Calculated properties

With BEEF-vdW on rescaled rev-vdW-DF2 geometries, we obtain for outward migration of atomic hydrogen at the silicon-terminated (011) surface of IrSi (axes b < a < c, the most weakly bound atom of an adsorbed layer of 10.2 H atoms/nm² (8 per cell), with the others left on the surface, from its most stable site up to 2.15 Å deep to that on the surface) (remark: not checked against measurements) an overall barrier (without zero-point energy) of 0.06 eV.

With RPBE//r²SCAN+rVV10, we obtain for the etch step (*O)3Si(OH) + HF(g) + H2O(g) → (*O)2SiF(OH) + *OH + H2O(g) (HF breaking the Si-O back bond, with H2O as the proton's relay) on hydroxylated α-cristobalite SiO2(101) with 4.9 single silanols per nm² (lateral cell area of 1.63 nm²) (remark: r2SCAN+rVV10 missed its lab check on barriers; a better way to the gas may need less) an overall barrier (largest rise from any state to a later one, desorption included) of 1.40 eV.

Calculations on outward migration of atomic oxygen at the silicon-terminated (111) surface of CoSi2 (2.0 O/nm², subsurface (≤ 2.58 Å deep) → surface, most stable site of each) with BEEF-vdW on rescaled rev-vdW-DF2 geometries (remark: not checked against measurements; the thin clean slab is slightly more stable with its upper planes slid) yield an overall barrier (without zero-point energy) of 0.61 eV.

Calculations on the etch step (*Si)3Si• + FNO(g) → (*Si)3SiF + NO(g) (the dangling bond taking F from FNO) on F-terminated Si(111) with one F per top-layer Si atom (lateral cell area of 1.15 nm²) with HSE06-D3(BJ)//r²SCAN+rVV10 with a CCSD(T) cluster correction (remark: this method missed its lab check on barriers; no saddle was found; semilocal DFT tends to lower or remove radicals' barriers) yield an overall barrier (largest rise from any state to a later one, desorption included) of 0.08 eV.

Calculations on C diffusing outward at the Si-terminated (111) surface of TiSi2 in the C54 structure (axes a < b < c, 1.5 C atoms/nm², from its most stable site 2.15 to 4.3 Å deep to that up to 2.15 Å deep) with rev-vdW-DF2 (remark: not checked against measurements; the clean surface is partly reconstructed) yield an overall barrier (without zero-point energy) of 0.42 eV, a zero-point correction to the barrier of -0.01 eV and a rate prefactor (300 °C) of 7.1e+12 s⁻¹.

With r²SCAN+rVV10, we obtain for the etch step *AlF + *F → AlF2(g) (the Al is an adatom, and takes F from the terrace) on Al(111) with 0.9 F/nm² on the terrace (lateral cell area of 1.10 nm²) (remark: not checked against measurements; the open-shell product is less sure; the saddle may be that of another motion) an overall barrier (largest rise from any state to a later one, desorption included) of 2.28 eV.

Calculations on C out-diffusion at the Ir(111) surface (1.7 C/nm², subsurface (≤ 2.15 Å deep) → surface, most stable site of each) with r²SCAN+rVV10 on rescaled rev-vdW-DF2 geometries yield an overall barrier (without zero-point energy) of 0.32 eV.

With rev-vdW-DF2, we obtain for inward migration of atomic hydrogen at the (111) surface of copper (initial state: most stable surface site, final state: most stable subsurface site down to 2.15 Å, moving atom: the most weakly adsorbed of 8 H per cell (15.8 nm⁻²), others remain adsorbed) (remark: not checked against measurements) an overall barrier (without zero-point energy) of 0.48 eV, a zero-point correction to the barrier of 0 eV and a rate prefactor (300 °C) of 9.8e+12 s⁻¹.